Computed values

PdAg4Au3 (C2/m)
functional: DFT-r2SCAN
⟨q_Bader⟩(Pd): -0.09 e
⟨q_Bader⟩(Ag): 0.16 e
⟨q_Bader⟩(Au): -0.18 e